Li on Al's site next to Ti on Al's site in wurtzite AlN [P63mc] (charge 0, spin 1/2, about Cs symmetry, nucleus: Al with 4 N at 1.87 to 1.91 Å, 1.89 Å from the atom with the most spin, mean of 2 alike) was studied in r2SCAN on HSE06 geometries, where its quadrupole coupling eQVzz/h of ²⁷Al equals 5.16 MHz and its net spin on the atom (in its Voronoi cell) equals -0.005 electrons.